Simulation summary

According to DFT-LDA, rhombohedral MnFeCo6Si8 in R3, rhombohedral (remark: doubtful: it includes the strain energy of another functional's geometry) has a ΔH_mix relative to FeCo3Si4 (R3) and MnCo3Si4 (R3) of 0.932 meV per atom.